Computed values

| Formula | Space group | Case | Functional | Remark | Result |
|---|---|---|---|---|---|
| Li2GaPTe | - | (110) film, about 10 Å thick (on the ordered crystal's own axes), with Na for the outermost Li | GGA-PBEsol | doubtful | density of states within about 0.2 eV of the Fermi level 0.130 states/eV per atom |
| LaRu2Si2 | I4/mmm | (100) surface, 6.3 Å film | GGA-PBE | - | density of states within about 0.2 eV of the Fermi level 0.664 states/eV per atom |
| CoNi2Si6 | #71 | (100) facet, 5.7 Å film | r²SCAN | doubtful | density of states within about 0.2 eV of the Fermi level 0.472 states/eV per atom |
| Fe3Ni2 | #71 | (001) facet, 6.7 Å film | GGA-PBE | - | density of states within about 0.2 eV of the Fermi level 1.008 states/eV per atom; spin polarisation near the Fermi level -65.85 %; largest spin moment on one atom 2.668 μB |
| NiB | #63 | - | revPBE | - | density of states within about 0.2 eV of the Fermi level 0.283 states/eV per atom; mean Fermi velocity 4.793 10⁵ m/s |
| L11 CoPt | - | (10-10) facet, 6.2 Å film | GGA-PBE | - | density of states within about 0.2 eV of the Fermi level 1.304 states/eV per atom; spin polarisation near the Fermi level -66.80 %; largest spin moment on one atom 1.978 μB |
| L10 NiZn | #123 | - | vdW-DF2 | - | density of states within about 0.2 eV of the Fermi level 0.300 states/eV per atom; mean Fermi velocity 7.551 10⁵ m/s |
| FeCo4 | #139 | (110) facet, 6.9 Å film | revPBE | - | density of states within about 0.2 eV of the Fermi level 1.075 states/eV per atom; spin polarisation near the Fermi level -74.36 %; largest spin moment on one atom 2.986 μB |